Calculated properties

[r²SCAN] MgPd3PbSe2 [R-3m]: magnetization M = 0.00 Bohr magnetons per atom